Simulation summary

compound & system & functional & remark & EB(N 1s) (adsorbate-free surface E_vac = 0, calibrated to one experimental line) [eV] & N 1s core-level shift with respect to the substrate line [eV] \\
\hline
β-Si3N4(0001) termination carrying 6.0 NH2 + 6.0 NH per nm² & surface N atom (bonded to H and Si, and to Hf of the adsorbate; accepting an H bond from N; 0.1 Å above the adsorbate-free surface's top heavy atom) beside the adsorbed product of the step N-H* + HfCp(NMe2)3 → N-Hf(NMe2)3* + CpH, adsorbed at an areal density of 0.67/nm² & PBEsol ΔSCF on r²SCAN+rVV10 geometries & its lab check passed, but had no case like this; the product may have lower forms & 400.39 & -0.16 \\